compound  functional  remark  result
surface reaction SiI3CH2CHCH2* → SiI2CH2CHCH2* + I* on the Si-terminated MnP-type RhSi(011) surface (axes b < a < c)  rev-vdW-DF2  this method missed its lab check  activation energy (Ea) relative to the adsorbed reactant state 0.81 eV; ETS − E(gas-phase reactant) -0.68 eV
the reaction Ir(CO)* → Ir* + CO* on Ir(211)  RPBE//rev-vdW-DF2  -  activation energy (Ea) relative to the adsorbed reactant state 0.52 eV
the reaction SiClF* → SiF* + Cl* on Si-terminated Mo5Si3(110)  RPBE//rev-vdW-DF2  -  activation energy (Ea) relative to the adsorbed reactant state 0.99 eV
CH3CCN(CH3)CH3* dissociation into N(CH3)2* and CH3CC* on the Al/Ni-terminated NiAl(110) surface  optB88-vdW//rev-vdW-DF2  the same calculation in rev-vdW-DF2 missed its lab check  activation energy (Ea) relative to the adsorbed reactant state 0.52 eV; ETS − E(gas-phase reactant) -1.73 eV